DFT-LDA run on triclinic ordered PtSe1.8Te0.2 (P1) finished: density of states within about 0.4 eV of the Fermi level = 0.302 states/eV per atom
rVV10 run on 2H-NbSe2, substitutional Cu on the Nb site, 1 out of 8 (remark: doubtful: the cells may differ in a second way, such as a distortion that only some of them made, so their differences needn't come from the stated change) finished: density of states within about 0.4 eV of the Fermi level = 0.627 states/eV per atom
MS0 run on monoclinic Mo3ReS7Te (Pm), neutral vacant Mo site (next to 4 S and 2 Te), supercell of 24 atoms finished: density of states within about 0.4 eV of the Fermi level = 0.508 states/eV per atom, spin polarisation near the Fermi level = 1.73 %, net spin moment of the cell = 0.254 μB, largest spin moment on one atom = 0.105 μB
r²SCAN+SOC run on YRh4Si2 (P42/mnm) finished: density of states within about 0.4 eV of the Fermi level = 0.597 states/eV per atom
DFT-LDA run on monoclinic ordered Hf0.4Zr0.6Se1.4Te0.6 (Cm) finished: density of states within about 0.4 eV of the Fermi level = 0.239 states/eV per atom
r²SCAN run on tetragonal La5CSe4 (I4), neutral native La interstitial, supercell of 40 atoms finished: density of states within about 0.4 eV of the Fermi level = 0.461 states/eV per atom
HISS run on tetragonal Zr4GaSi (I422), neutral vacant Si site, supercell of 24 atoms finished: density of states within about 0.4 eV of the Fermi level = 0.564 states/eV per atom
r²SCAN+D3(BJ)-ATM run on tetragonal Ti2WCu (P4/mmm), neutral vacant Cu site, supercell of 32 atoms finished: density of states within about 0.4 eV of the Fermi level = 0.935 states/eV per atom
HSE12 run on Ca3Cu2 (P4/mbm) finished: density of states within about 0.4 eV of the Fermi level = 0.534 states/eV per atom
rev-vdW-DF2 run on ZrTi3C2 (P-3m1), neutral Ti vacancy, 36-atom cell finished: density of states within about 0.4 eV of the Fermi level = 0.876 states/eV per atom
r²SCAN run on rhombohedral V2Mo2Al3 (R-3m) finished: density of states within about 0.4 eV of the Fermi level = 0.587 states/eV per atom
HISS run on tetragonal Ba2Pd3AuSn4 (P-4m2) finished: density of states within about 0.4 eV of the Fermi level = 0.418 states/eV per atom
HSE run on tetragonal Rh5In7 (I4mm) finished: density of states within about 0.4 eV of the Fermi level = 0.446 states/eV per atom
r²SCAN run on cubic TaMo15 (Pm-3m), neutral vacant Mo site (site 1 of 4), supercell of 32 atoms finished: density of states within about 0.4 eV of the Fermi level = 0.597 states/eV per atom
optB88-vdW run on 6R-TaSe2, substitutional Sn on the Se site (site 4 of 4), Sn doping level: 25% finished: density of states within about 0.4 eV of the Fermi level = 0.484 states/eV per atom
r²SCAN run on Ba2TiRuO6 (I4/mmm) finished: density of states within about 0.4 eV of the Fermi level = 0.225 states/eV per atom, spin polarisation near the Fermi level = -98.10 %, largest spin moment on one atom = 1.249 μB